First-principles data

We ran MACE-MPA-0 (machine-learned potential) on Chevrel phase FeMo6Se8 in R-3, no. 148 and found that its E_f is -0.40 eV atom⁻¹.

Experimentally, Gd2O3 (Ia-3) has a formation enthalpy of -1819.6 kJ/mol (298.15 K). When cubic Gd2O3 is calculated with DFT-PBEsol, the E_f is -3.54 eV atom⁻¹.

When BaSrTi2O6 in Fm-3m (+1.5% biaxial strain in the (110) plane) is calculated with DFT-PBE, the E_strained − E_unstrained is 5.732 meV atom⁻¹ and the mean in-plane normal stress in the tension-positive convention is 4.942 GPa.

When GePbCSn in P3m1, no. 156 is calculated with LAK (remark: doubtful: it includes the strain energy of another functional's geometry), the E_f is 0.83 eV atom⁻¹.

We ran PET-OMAD-S (machine-learned potential) on AuIrGe2 in Pmn21, no. 31 (remark: without LO-TO splitting) and found that its highest phonon wavenumber at q = 0 (without LO–TO splitting) is 252 cm^-1.

When TiTa5C6 in C2/m, no. 12 (biaxially strained by -1.2% in the (001) plane) is calculated with SevenNet-0 (machine-learned potential), the E_strained − E_unstrained is 4.359 meV atom⁻¹ and the mean in-plane normal stress in the tension-positive convention is -5.326 GPa.

We ran DFT-PBE on Si6C5Ge in Cm, no. 8 (biaxially strained by -1.2% in the (001) plane) and found that its mean density of states in a window of roughly ±0.4 eV centred on EF is 0.085 states/eV per atom, its E_strained − E_unstrained is 4.700 meV atom⁻¹ and its mean in-plane normal stress in the tension-positive convention is -4.784 GPa.

We ran DFT-PBE on Pd3Fe20As6 in Fm-3m, no. 225 and found that its net magnetization is 1.58 μ_B/atom.

When NaOH in Pbcm (-0.75% biaxial strain in the (010) plane) is calculated with DFT-PBE (remark: doubtful), the hole effective mass mh* harmonically averaged over directions is 1.401 m₀.

When Cu2Hg in P-3m1, no. 164 is calculated with DFT-PBE, the mean density of states in a window of roughly ±0.2 eV centred on EF is 0.303 states/eV per atom.

When VSnS2Se2 in P-3m1 (on the lattice of VPtS2Se2) is calculated with WC, the mean density of states in a window of roughly ±0.2 eV centred on EF is 0.515 states/eV per atom, the spin polarization ratio near the Fermi energy is 73.46 % and the highest spin moment of any atom is 1.444 μ_B.

We ran DFT-PBE on filled skutterudite Fe4CaSb12 (fixed SrFe4Sb12 cell) and found that its highest spin moment of any atom is 0.611 μ_B.